{"compound": "calcium copper gold phosphide (Ca2CuAuP2)", "space_group": "P-6m2", "method": "DFT (r2SCAN)", "n(Cu 3d) per atom summed over filled states": 9.8, "barycentre of the filled part of the Cu 3d band referenced to the Fermi energy [eV]": -3.85, "n(Au 5d) per atom summed over filled states": 9.5, "barycentre of the filled part of the Au 5d band referenced to the Fermi energy [eV]": -6.17, "n(P 3p) per atom summed over filled states": 4.6, "barycentre of the filled part of the P 3p band referenced to the Fermi energy [eV]": -3.90}
{"compound": "sodium thallium lanthanum bromide (Na2TlLaBr6)", "space_group": "R3", "method": "r2SCAN+rVV10", "n(Tl 6s) per atom summed over filled states": 2.0, "centroid of the occupied Tl 6s PDOS (E_VBM = 0) [eV]": -3.19, "n(Tl 6p) per atom summed over filled states": 0.8, "n(La 5d) per atom summed over filled states": 1.6, "n(La 4f) per atom summed over filled states": 0.2, "centroid of the occupied La 4f PDOS (E_VBM = 0) [eV]": -1.16}
{"compound": "Ag-Au-Al compound Ag2Au7Al2", "space_group": "Imm2", "method": "DFT (r2SCAN)", "n(Ag 4d) per atom summed over filled states": 9.9, "barycentre of the filled part of the Ag 4d band referenced to the Fermi energy [eV]": -4.65, "n(Au 5d) per atom summed over filled states": 9.7, "barycentre of the filled part of the Au 5d band referenced to the Fermi energy [eV]": -4.89, "n(Al 3p) per atom summed over filled states": 2.5, "barycentre of the filled part of the Al 3p band referenced to the Fermi energy [eV]": -4.44}
{"compound": "Li2In2Te3S", "space_group": "C2", "method": "r2SCAN+rVV10", "n(In 5s) per atom summed over filled states": 1.1, "centroid of the occupied In 5s PDOS (E_VBM = 0) [eV]": -5.78, "n(In 5p) per atom summed over filled states": 1.7, "n(Te 5s) per atom summed over filled states": 1.7, "centroid of the occupied Te 5s PDOS (E_VBM = 0) [eV]": -10.35, "n(Te 5p) per atom summed over filled states": 4.6}
{"compound": "Ca4PtAu3", "space_group": "Pmm2", "method": "DFT (r2SCAN)", "n(Pt 5d) per atom summed over filled states": 9.5, "barycentre of the filled part of the Pt 5d band referenced to the Fermi energy [eV]": -2.66, "n(Au 5d) per atom summed over filled states": 9.8, "barycentre of the filled part of the Au 5d band referenced to the Fermi energy [eV]": -4.89}
{"compound": "thorium manganese germanide (ThMn2Ge2)", "space_group": "I4/mmm", "method": "DFT (r2SCAN)", "n(Ge 4s) per atom summed over filled states": 1.4, "barycentre of the filled part of the Ge 4s band referenced to the Fermi energy [eV]": -9.19, "n(Ge 4p) per atom summed over filled states": 3.2, "barycentre of the filled part of the Ge 4p band referenced to the Fermi energy [eV]": -3.20}
{"compound": "rubidium protactinium fluoride (Rb2PaF7)", "space_group": "C2/c", "method": "DFT (r2SCAN)", "n(F 2p) per atom summed over filled states": 5.5, "centroid of the occupied F 2p PDOS (E_VBM = 0) [eV]": -1.28}
{"compound": "NaPdPSe4", "space_group": "I4/mcm", "method": "r2SCAN+rVV10", "n(Pd 4d) per atom summed over filled states": 9.0, "centroid of the occupied Pd 4d PDOS (E_VBM = 0) [eV]": -2.37, "n(P 3p) per atom summed over filled states": 2.9, "n(Se 4p) per atom summed over filled states": 4.5, "centroid of the occupied Se 4p PDOS (E_VBM = 0) [eV]": -2.91}
{"compound": "barium actinium indium sulfide (Ba3AcInS6)", "space_group": "R-3c", "method": "r2SCAN+rVV10", "n(Ba 5p) per atom summed over filled states": 6.0, "centroid of the occupied Ba 5p PDOS (E_VBM = 0) [eV]": -11.76, "n(In 5s) per atom summed over filled states": 0.9, "centroid of the occupied In 5s PDOS (E_VBM = 0) [eV]": -5.68, "n(In 5p) per atom summed over filled states": 1.6, "n(Ac 6d) per atom summed over filled states": 1.9}
{"compound": "potassium holmium bromide (K3HoBr6)", "space_group": "P2_1/c", "method": "r2SCAN+rVV10", "n(K 3p) per atom summed over filled states": 6.0, "centroid of the occupied K 3p PDOS (E_VBM = 0) [eV]": -11.60, "n(Ho 5d) per atom summed over filled states": 1.7, "n(Br 4p) per atom summed over filled states": 5.6, "centroid of the occupied Br 4p PDOS (E_VBM = 0) [eV]": -0.88}
{"compound": "Zr-Fe-Au compound Zr6FeAu2", "space_group": "P-62m", "method": "DFT (r2SCAN)", "n(Zr 4d) per atom summed over filled states": 3.1, "barycentre of the filled part of the Zr 4d band referenced to the Fermi energy [eV]": -1.63, "n(Fe 3d) per atom summed over filled states": 6.9, "barycentre of the filled part of the Fe 3d band referenced to the Fermi energy [eV]": -2.00, "n(Au 5d) per atom summed over filled states": 9.5, "barycentre of the filled part of the Au 5d band referenced to the Fermi energy [eV]": -5.33}
{"compound": "TiTaVO6", "space_group": "P42nm", "method": "r2SCAN+U", "n(Ti 3d) per atom summed over filled states": 1.8, "centroid of the occupied Ti 3d PDOS (E_VBM = 0) [eV]": -4.89, "n(Ta 5d) per atom summed over filled states": 2.3, "centroid of the occupied Ta 5d PDOS (E_VBM = 0) [eV]": -5.47, "n(V 3d) per atom summed over filled states": 3.0, "centroid of the occupied V 3d PDOS (E_VBM = 0) [eV]": -2.25}
{"compound": "La-In-Ga compound La4InGa2", "space_group": "R-3m", "method": "DFT (r2SCAN)", "n(La 5d) per atom summed over filled states": 2.2, "barycentre of the filled part of the La 5d band referenced to the Fermi energy [eV]": -1.48, "n(La 4f) per atom summed over filled states": 0.1, "barycentre of the filled part of the La 4f band referenced to the Fermi energy [eV]": -0.91, "n(In 5s) per atom summed over filled states": 1.2, "barycentre of the filled part of the In 5s band referenced to the Fermi energy [eV]": -5.39}
{"compound": "Zr-Mn-Fe compound Zr3Mn7Fe2", "space_group": "R-3m", "method": "DFT (r2SCAN)", "n(Zr 4d) per atom summed over filled states": 3.2, "barycentre of the filled part of the Zr 4d band referenced to the Fermi energy [eV]": -1.90, "n(Mn 3d) per atom summed over filled states": 5.7, "barycentre of the filled part of the Mn 3d band referenced to the Fermi energy [eV]": -2.69, "n(Fe 3d) per atom summed over filled states": 6.9, "barycentre of the filled part of the Fe 3d band referenced to the Fermi energy [eV]": -2.07}
{"compound": "Ba-Rh-Pt-In compound Ba8RhPt2In", "space_group": "P2/m", "method": "DFT (r2SCAN)", "n(Ba 5p) per atom summed over filled states": 6.0, "barycentre of the filled part of the Ba 5p band referenced to the Fermi energy [eV]": -14.17, "n(Rh 4d) per atom summed over filled states": 9.1, "barycentre of the filled part of the Rh 4d band referenced to the Fermi energy [eV]": -1.66, "n(Pt 5d) per atom summed over filled states": 9.6, "barycentre of the filled part of the Pt 5d band referenced to the Fermi energy [eV]": -2.84}
{"compound": "Tb(SeO3)Cl", "space_group": "Pnma", "method": "DFT (r2SCAN)", "n(O 2p) per atom summed over filled states": 4.9, "centroid of the occupied O 2p PDOS (E_VBM = 0) [eV]": -2.37}
{"compound": "C13H6CrO5", "space_group": "P-1", "method": "r2SCAN+rVV10", "n(Cr 3d) per atom summed over filled states": 5.2, "centroid of the occupied Cr 3d PDOS (E_VBM = 0) [eV]": -1.31, "n(H 1s) per atom summed over filled states": 0.7, "centroid of the occupied H 1s PDOS (E_VBM = 0) [eV]": -6.36, "n(C 2p) per atom summed over filled states": 2.5, "centroid of the occupied C 2p PDOS (E_VBM = 0) [eV]": -5.60}
{"compound": "strontium lutetium fluoride (SrLu2F8)", "space_group": "C2/m", "method": "DFT (r2SCAN)", "n(Lu 5d) per atom summed over filled states": 0.9, "centroid of the occupied Lu 5d PDOS (E_VBM = 0) [eV]": -3.05, "n(Lu 4f) per atom summed over filled states": 14, "centroid of the occupied Lu 4f PDOS (E_VBM = 0) [eV]": -0.45, "n(F 2p) per atom summed over filled states": 5.6, "centroid of the occupied F 2p PDOS (E_VBM = 0) [eV]": -2.17}
{"compound": "BaNbO2N", "space_group": "P4/mmm", "method": "DFT (r2SCAN)", "n(N 2p) per atom summed over filled states": 4.3, "centroid of the occupied N 2p PDOS (E_VBM = 0) [eV]": -1.83}
{"compound": "Ti2Nb6Ru", "space_group": "C2/m", "method": "DFT (r2SCAN)", "n(Ti 3d) per atom summed over filled states": 2.8, "barycentre of the filled part of the Ti 3d band referenced to the Fermi energy [eV]": -1.47, "n(Nb 4d) per atom summed over filled states": 4.3, "barycentre of the filled part of the Nb 4d band referenced to the Fermi energy [eV]": -1.80, "n(Ru 4d) per atom summed over filled states": 7.3, "barycentre of the filled part of the Ru 4d band referenced to the Fermi energy [eV]": -2.72}
{"compound": "Ag3PuI2F6", "space_group": "C2/m", "method": "r2SCAN+U", "n(I 5p) per atom summed over filled states": 5.3, "centroid of the occupied I 5p PDOS (E_VBM = 0) [eV]": -2.03, "n(F 2p) per atom summed over filled states": 5.4, "centroid of the occupied F 2p PDOS (E_VBM = 0) [eV]": -4.64}
{"compound": "nickel platinum tin oxide (NiPtSnO6)", "space_group": "P4_2nm", "method": "r2SCAN+U", "n(Ni 3d) per atom summed over filled states": 8.1, "barycentre of the filled part of the Ni 3d band referenced to the Fermi energy [eV]": -2.86, "n(Pt 5d) per atom summed over filled states": 7.2, "barycentre of the filled part of the Pt 5d band referenced to the Fermi energy [eV]": -4.94, "n(Sn 5s) per atom summed over filled states": 0.6, "barycentre of the filled part of the Sn 5s band referenced to the Fermi energy [eV]": -6.83}
{"compound": "YTiGe", "space_group": "P4/nmm", "method": "DFT (r2SCAN)", "n(Y 4d) per atom summed over filled states": 2.1, "barycentre of the filled part of the Y 4d band referenced to the Fermi energy [eV]": -1.78, "n(Ti 3d) per atom summed over filled states": 2.9, "barycentre of the filled part of the Ti 3d band referenced to the Fermi energy [eV]": -1.33, "n(Ge 4s) per atom summed over filled states": 1.4, "barycentre of the filled part of the Ge 4s band referenced to the Fermi energy [eV]": -8.60}
{"compound": "Mo-Rh compound Mo3Rh5", "space_group": "Amm2", "method": "DFT (r2SCAN)", "n(Mo 4d) per atom summed over filled states": 5.1, "barycentre of the filled part of the Mo 4d band referenced to the Fermi energy [eV]": -2.84, "n(Rh 4d) per atom summed over filled states": 8.1, "barycentre of the filled part of the Rh 4d band referenced to the Fermi energy [eV]": -3.30}